{"formula": "La₃YPSbBi₂", "sg": "Pm, #6", "xc": "PET-MAD-S 1.6 (machine-learned potential)", "bulk modulus B [GPa]": 50}
{"formula": "AlGaSb₂", "sg": "R3m, #160", "case": "superlattice with 4/4 periodicity", "xc": "DFT (LDA)", "mean atomic volume [Å3/atom]": 28.1}
{"formula": "Cu₅InTe", "sg": "P4/mmm, #123", "xc": "DFT-PBEsol", "intrinsic resistivity at 300 K [uOhm cm]": 12.7}
{"formula": "RbKNa₂S₂", "sg": "P4mm, #99", "xc": "DFT-r2SCAN", "average electronic part of the relative permittivity": 3.274, "directionally averaged long-wavelength refractive index": 1.809, "optical birefringence (extraordinary minus ordinary)": 0.007}
{"formula": "LaIrSiO", "sg": "P4/nmm, #129", "xc": "DFT (LDA)", "formation energy per atom [eV/atom]": -2.02}
{"formula": "Ga₃B₂P₅", "sg": "Imm2, #44", "xc": "DFT-PBEsol", "hole effective mass (harmonic mean over directions) [m_e]": 0.244, "Voigt–Reuss–Hill shear modulus [GPa]": 76.83, "Young's modulus E in the Hill approximation [GPa]": 186.8, "νH": 0.216, "Vickers hardness (empirical model) [GPa]": 11.60}
{"formula": "La₃NOS₂", "sg": "C2/m, #12", "case": "[100]–[010] shear strain: +1.5%", "xc": "DFT-r2SCAN", "E(ε) − E(0) [meV per atom]": 0.661, "shear component of the stress tensor [GPa]": 0.632}
{"formula": "rutile tin(IV) oxide", "case": "(110)-plane biaxial strain: -2%", "xc": "mBEEF", "E(ε) − E(0) [meV per atom]": 21.04, "mean in-plane normal stress in the tension-positive convention [GPa]": -12.91}